Simulation summary

1. hexagonal ReB2, -2% uniaxial strain along [1-100]: DFT (r2SCAN) density of states N(E) averaged over approximately EF ± 0.2 eV 0.201 states/eV per atom, E_strain 7.784 meV/atom, uniaxial stress (tension positive) -13.58 GPa